Task: estimate the PBEsol result for ScCu2InO4 in P2/m (-3% uniaxial strain parallel to [100]).
Answer: ΔE vs. the undeformed cell 5.322 meV per atom and tension-positive uniaxial stress -4.058 GPa